Calculated properties

| crystal | system | theory | remark | result |
|---|---|---|---|---|
| vacancy-compensated layered hexagonal GaN (buckling fixed at zero, 18.8 cation% Ca, 6.25% of N sites vacant) | 0 GPa, Ga39Ca9N45 quasirandom supercell, single configuration | DFT-LDA | not checked against measurements | lattice constant a 3.377 Å; lattice constant c 4.686 Å |
| layered hexagonal (held flat) Al0.67Sc0.33N with As on 8.33% of the anion sites | stress-free, one quasi-random Al32Sc16N44As4 cell | DFT (PBEsol) | not checked against measurements | lattice constant a 3.508 Å; lattice constant c 4.374 Å |
| rock salt-type GaN:Sr,Ti (4.17% Sr, 4.17% Ti, relative to all cations) | 0 GPa, Ga44Sr2Ti2N48 quasirandom supercell, single configuration | DFT (PBEsol) | not checked against measurements | lattice constant a 4.275 Å |
| strontium and titanium co-doped AlN, hexagonal BN-like polymorph with planarity enforced, 12.5% and 12.5% of cation sites respectively | 0 GPa, Al36Sr6Ti6N48 quasirandom supercell, single configuration | DFT (PBEsol) | not checked against measurements | lattice constant a 3.486 Å; lattice constant c 4.222 Å |
| perovskite SrZrO3 with 1 Sr vacancy and 1 O vacancy in 8 formula units | lowest arrangement found, stress-free, space group Pm, pseudocubic axes a ≤ b ≤ c | r2SCAN+rVV10 | not checked against measurements | lattice constant a 4.089 Å; lattice constant b 4.101 Å; lattice constant c 4.118 Å; volume per formula unit 69.06 Å³; mean bond angle at the anions that join octahedra 157.9 degrees; largest deviation of a cell angle from 90° 0.6 degrees |
| beryllium-doped ZnO, hexagonal BN-like polymorph with planarity enforced, 8.33% cation-site doping | on a wurtzite-phase (0001) template at -1% epitaxial strain, single quasirandom Zn44Be4O48 supercell | DFT (PBEsol) | not checked against measurements | lattice constant a 3.150 Å; lattice constant c 5.186 Å |
| zinc blende Al0.67Sc0.33N with Hf on 8.33% of the cation sites and C on 8.33% of the anion sites | stress-free, one quasi-random Al28Sc16Hf4C4N44 cell | DFT-LDA | not checked against measurements | lattice constant a 4.554 Å |
| rock salt AlN with Sb on 8.33% of the cation sites | stress-free, one quasi-random Al44Sb4N48 cell | DFT (PBEsol) | not checked against measurements | lattice constant a 4.155 Å |